Calculated properties

We ran HSE06 on Ba2 K1 O5 Ta1 [Immm] and found that its theoretical minimum direct energy gap is 4.776 eV. When K1 La1 O6 Ti2 [C2/m] (+2% axial strain along [010] at fixed cross-section) is calculated with mBEEF, the theoretical minimum direct energy gap is 4.003 eV. We ran GFN1-xTB (tight binding) on Be1 Br1 Cl3 Cu2 [Cm] (-0.8% biaxial strain parallel to (010)) and found that its theoretical minimum direct energy gap is 3.159 eV. We ran HSE06 on Te1 Zn1 [R3m] and found that its theoretical minimum direct energy gap is 2.250 eV. Experimentally, Te1 Zn1 (zincblende, F-43m) has a band gap of 2.28 eV (300 K).